With rev-vdW-DF2//r2SCAN+rVV10, we obtain for the initially bare monoclinic WO₃ (001) surface after exchanging 3.7 O nm⁻² for 2 Cl apiece (periodic surface cell, 1.08 nm² in area) a vacuum level shift relative to the unmodified surface, referenced to the electrostatic potential deep in the slab of 0.29 eV.

Calculations on a single Co adatom on Ru(0001) with Ge in a quarter of its top layer with DFT-PBEsol (remark: the same calculation in r2SCAN+rVV10 missed its lab check on metal adatoms; the added element's arrangement is assumed) yield an atomic adsorption energy with respect to the isolated atom (negative means binding) of -4.411 eV.